* Co/Si-terminated CoSi2(110) slab with In substituted for one of its top-layer Si atoms: rev-vdW-DF2 (remark: this method missed its lab check on pure metals) substitution energy of In for Si (In referenced to gas-phase InH3 minus 3/2 H2, Si to solid Si) -1.86 eV, segregation energy ΔE_seg referenced to a like site 3.8 Å beneath the surface (negative values favour this site) -1.65 eV
* CoSi(100) slab with one Nb atom substituted at the Co site 0.1 Å below its Co/Si-terminated surface: RPBE on rescaled rev-vdW-DF2 geometries (remark: the same calculation in rev-vdW-DF2 missed its lab check on pure metals; the clean slab may be magnetic) reaction energy for substituting Nb for Co, consuming solid Nb and forming ferromagnetic solid Co 0.96 eV
* Y on Ta's site in amorphous Ta50Si20N30, mean over sites: PBEsol on r²SCAN geometries (remark: not checked against measurements; a learned potential made the glass) site-substitution energy against elemental bulk Y and Ta -0.22 eV
* K at an Ru site in a-Ru50Ti50, mean of the per-site values: RPBE on r²SCAN geometries (remark: not checked against measurements; a learned potential made the glass) site-substitution energy against elemental bulk K and Ru 5.00 eV
* Hf at an Ni site in a-Ni50Ta50, mean of the per-site values: r2SCAN meta-GGA (remark: not checked against measurements; a learned potential made the glass; only 2 sites gave a value) site-substitution energy against elemental bulk Hf and Ni 1.12 eV
* Sb_Ti in TiSi(210) (Si/Ti-terminated, site depth 0.4 Å), setting with a > c > b, off-site relaxation of Sb: RPBE on rescaled rev-vdW-DF2 geometries (remark: the same calculation in rev-vdW-DF2 missed its lab check on pure metals) substitution energy of Sb for Ti (Sb referenced to gas-phase SbH3 minus 3/2 H2, Ti to solid Ti) 0.98 eV, segregation energy ΔE_seg referenced to a like site 5.1 Å beneath the surface (negative values favour this site) -2.85 eV
* Si-terminated IrSi(011) with one Si atom in the surface plane replaced by Rh, crystal axes b, a, c in order of increasing length: r²SCAN+rVV10 on rescaled rev-vdW-DF2 geometries (remark: the same calculation in rev-vdW-DF2 missed its lab check on pure metals) substitutional formation energy E_form (Rh supplied by solid rhodium, Si removed to solid silicon) 2.34 eV
* Nb_Ni in NiAl(110) (Al/Ni-terminated, site depth 4.2 Å): rev-vdW-DF2 (remark: this method missed its lab check on pure metals) reaction energy for substituting Nb for Ni, consuming solid Nb and forming ferromagnetic solid Ni 2.29 eV
* Si at an Ti site in a-Ru50Ti50, mean of the per-site values: r2SCAN meta-GGA (remark: not checked against measurements; a learned potential made the glass; only 1 site gave a value) site-substitution energy against elemental bulk Si and Ti -0.44 eV
* I substituted for one Si atom in the top plane of the Si-terminated hexagonal MoSi2(10-11) surface, I shifts off the site during geometry optimization: RPBE on rescaled rev-vdW-DF2 geometries (remark: the same calculation in rev-vdW-DF2 missed its lab check on pure metals) E_sub (I from HI(g) − ½H2(g), Si to Si(s)) -0.25 eV, segregation energy ΔE_seg referenced to a like site 4.5 Å beneath the surface (negative values favour this site) -5.26 eV
* Zn substituting for one Cu atom at a depth of 5.4 Å in Cu(100): rev-vdW-DF2 (remark: this method missed its lab check on pure metals) substitutional formation energy E_form (Zn supplied by solid zinc, Cu removed to solid copper) -0.24 eV
* Pd at an Ta site in a-Cu50Ta50, mean of the per-site values: RPBE on r²SCAN geometries (remark: not checked against measurements; a learned potential made the glass; only 2 sites gave a value) site-substitution energy against elemental bulk Pd and Ta -0.40 eV
* Ge at an Ta site in a-Ta40W35Si25, mean of the per-site values: PBEsol on r²SCAN geometries (remark: not checked against measurements; a learned potential made the glass; only 2 sites gave a value) site-substitution energy against elemental bulk Ge and Ta 1.12 eV
* Rh_Si in TaSi2(10-12) (Si termination, depth 0.4 Å): r²SCAN+rVV10 on rescaled rev-vdW-DF2 geometries (remark: the same calculation in rev-vdW-DF2 missed its lab check on pure metals) substitutional formation energy E_form (Rh supplied by solid rhodium, Si removed to solid silicon) 0.77 eV, segregation energy ΔE_seg referenced to a like site 4.2 Å beneath the surface (negative values favour this site) -0.50 eV
* substitutional As on the Ta site 3.7 Å below the N-terminated ε-TaN(10-11) surface: BEEF-vdW on rescaled rev-vdW-DF2 geometries (remark: the same calculation in rev-vdW-DF2 missed its lab check on pure metals; metastable, as a structure with a displaced host atom lies lower) substitution energy of As for Ta (As referenced to gas-phase AsH3 minus 3/2 H2, Ta to solid Ta) 4.88 eV
* Hf on W's site in amorphous Ta40W35Si25, mean over sites: r2SCAN meta-GGA (remark: not checked against measurements; a learned potential made the glass; only 2 sites gave a value) site-substitution energy against elemental bulk Hf and W -0.21 eV
* Pd in place of one Si atom 5.1 Å below the Si-terminated PtSi(011) surface, axes b < a < c: RPBE on rescaled rev-vdW-DF2 geometries (remark: the same calculation in rev-vdW-DF2 missed its lab check on pure metals) substitutional formation energy E_form (Pd supplied by solid palladium, Si removed to solid silicon) 0.90 eV
* Nb at an Ti site in a-TiSi, mean of the per-site values: RPBE on r²SCAN geometries (remark: not checked against measurements; a learned potential made the glass) site-substitution energy against elemental bulk Nb and Ti 0.27 eV
* Ge at an W site in a-WSi2, mean of the per-site values: PBEsol on r²SCAN geometries (remark: not checked against measurements; a learned potential made the glass) site-substitution energy against elemental bulk Ge and W 1.69 eV
* Pd on W's site in amorphous W4N, mean over sites: RPBE on r²SCAN geometries (remark: not checked against measurements; a learned potential made the glass) site-substitution energy against elemental bulk Pd and W 0.29 eV
* H substituting for one Mo atom at a depth of 4.1 Å in Si-terminated Mo3Si(110), including vacancy formation, with H sitting at the side of the vacancy: RPBE on rescaled rev-vdW-DF2 geometries (remark: the same calculation in rev-vdW-DF2 missed its lab check on pure metals) substitution energy of H for Mo, H from gaseous ½ H2, Mo returned to solid Mo 2.13 eV
* Ta at an Zr site in a-Ni50Zr50, mean of the per-site values: r2SCAN meta-GGA (remark: not checked against measurements; a learned potential made the glass; only 2 sites gave a value) site-substitution energy against elemental bulk Ta and Zr 0.43 eV
* Au at an Ta site in a-Ni50Ta50, mean of the per-site values: RPBE on r²SCAN geometries (remark: not checked against measurements; a learned potential made the glass; only 2 sites gave a value) site-substitution energy against elemental bulk Au and Ta 0.03 eV
* K at an W site in a-WSi2, mean of the per-site values: RPBE on r²SCAN geometries (remark: not checked against measurements; a learned potential made the glass) site-substitution energy against elemental bulk K and W 4.07 eV
* Mg_Ti in C49-TiSi2(021) (Si termination, site depth 4.5 Å), axes a < c < b: rev-vdW-DF2 (remark: this method missed its lab check on pure metals; the real surface would probably be partly covered by its own adatoms) substitutional formation energy E_form (Mg supplied by solid magnesium, Ti removed to solid titanium) 2.84 eV
* Mo in place of one Ti atom 0.2 Å below the Si/Ti-terminated Ti5Si3(0001) surface: rev-vdW-DF2 (remark: this method missed its lab check on pure metals) substitutional formation energy E_form (Mo supplied by solid molybdenum, Ti removed to solid titanium) 0.61 eV, segregation energy ΔE_seg referenced to a like site 5.1 Å beneath the surface (negative values favour this site) -0.14 eV
* substitutional Ga atom in the top layer of Ru(10-11): r²SCAN+rVV10 on rescaled rev-vdW-DF2 geometries (remark: the same calculation in rev-vdW-DF2 missed its lab check on pure metals) substitution energy of Ga for Ru (Ga referenced to gas-phase GaH3 minus 3/2 H2, Ru to solid Ru) -3.28 eV, segregation energy ΔE_seg referenced to a like site 4.4 Å beneath the surface (negative values favour this site) -1.60 eV
* Zr at an Ta site in a-Ta50Si20N30, mean of the per-site values: PBEsol on r²SCAN geometries (remark: not checked against measurements; a learned potential made the glass) site-substitution energy against elemental bulk Zr and Ta -0.82 eV
* Al-terminated γ-TiAl(110) with one Al atom replaced by H at a depth of 2.7 Å, indices of the four-atom cell, H sits at the side of the vacancy, whose formation is included: r²SCAN+rVV10 on rescaled rev-vdW-DF2 geometries (remark: the same calculation in rev-vdW-DF2 missed its lab check on pure metals; the slab may have a lower magnetic state) substitution energy of H for Al, H from gaseous ½ H2, Al returned to solid Al 2.32 eV, segregation energy ΔE_seg referenced to a like site 5.5 Å beneath the surface (negative values favour this site) 0.10 eV
* I in place of one Sc atom 4.8 Å below the Sc-terminated ScSi(010) surface, axes c < a < b: RPBE on rescaled rev-vdW-DF2 geometries (remark: the same calculation in rev-vdW-DF2 missed its lab check on pure metals; run without spin, though it may be magnetic; metastable, as a structure with a displaced host atom lies lower) E_sub (I from HI(g) − ½H2(g), Sc to Sc(s)) 4.36 eV
* Li at an Ti site in a-Ti35Al15N50, mean of the per-site values: r2SCAN meta-GGA (remark: not checked against measurements; a learned potential made the glass) site-substitution energy against elemental bulk Li and Ti 0.88 eV
* Pd_Co in CoAl(110) (Al/Co-terminated, site depth 0.2 Å): BEEF-vdW on rescaled rev-vdW-DF2 geometries (remark: the same calculation in rev-vdW-DF2 missed its lab check on pure metals) reaction energy for substituting Pd for Co, consuming solid Pd and forming ferromagnetic solid Co -1.08 eV, segregation energy ΔE_seg referenced to a like site 4.1 Å beneath the surface (negative values favour this site) -1.05 eV